DFT results

| Compound | Space group | System | Functional | Result |
|---|---|---|---|---|
| MnCoNi10 | C2/m | - | HSEsol | electronic density of states near the Fermi level (within about 0.4 eV) 0.332 states/eV per atom; spin polarization P close to the Fermi level -39.12 %; maximum atom-resolved spin moment 3.887 μB |
| ScAg3As2O8 | C2/m | uniaxial strain ε = +2% along [010] | B3PW91 | calculated lowest direct band-gap energy E_dir 3.126 eV |